r2SCAN+rVV10 predicts that an Sn_2 cluster adsorbed on the α-cristobalite SiO₂(101) surface at a coverage of 4.9 single silanols/nm² (lowest-energy non-flat-lying structure) has a shortest Sn-Sn distance within the cluster of 2.77 Å, a shortest distance to a surface H atom of 2.69 Å, a net Bader charge on the cluster of 0.12 e, a net Hirshfeld spin moment on the cluster of 1.8 μB and an adhesion energy against the free cluster frozen in this shape (positive if bound) of 0.49 eV. r2SCAN+rVV10 gives cluster of 2 Sn atoms on Si(111) terminated by a single H on each top Si atom (lowest-energy structure lying parallel to the surface) a shortest Sn-Sn distance within the cluster of 2.81 Å, a shortest distance to a surface H atom of 1.98 Å, a net Hirshfeld spin moment on the cluster of 0.0 μB and an adhesion energy against the free cluster frozen in this shape (positive if bound) of 0.62 eV. GGA-PBEsol predicts that a 2-atom Sn cluster on bare β-Mo2N(001) (lowest flat-lying form) has a shortest Sn-Sn distance within the cluster of 3.06 Å, a shortest distance to a surface N atom of 2.25 Å, a net Bader charge on the cluster of 0.06 e, a net Hirshfeld spin moment on the cluster of 0.0 μB and an adhesion energy against the free cluster frozen in this shape (positive if bound) of 5.96 eV. r2SCAN+rVV10 gives a 4-atom Sn cluster on Cu(100) (lowest heaped or upright form) a shortest Sn-Sn distance within the cluster of 2.91 Å, a shortest distance to a surface Cu atom of 2.48 Å, a net Bader charge on the cluster of 0.50 e, a net Hirshfeld spin moment on the cluster of 0.0 μB and an adhesion energy against the free cluster frozen in this shape (positive if bound) of 7.54 eV.